Ta migration along the Σ5 (310)[001] symmetric tilt grain boundary in fcc Cu was studied in r2SCAN (remark: this method missed its lab check), where its activation energy Q for diffusion parallel to [001], incl. any defect formation equals 1.85 eV, its activation energy Q for diffusion parallel to [1-30], incl. any defect formation equals 2.15 eV, its minimum activation energy over directions, referenced to bulk diffusion equals -0.03 eV and its lowest grain-boundary diffusion activation energy relative to bulk, including the segregation energy equals -1.13 eV.